Computed values

| Compound | Space group | System | Functional | Remark | Result |
|---|---|---|---|---|---|
| MgNa₂KH₅ | Immm | - | r2SCAN+D4 | - | static dielectric constant 8.6 |
| MoV₆ | R-3 | (0001) biaxial strain, ε = -3% | r2SCAN | without LO-TO splitting | highest zone-center phonon frequency 274 cm-1 |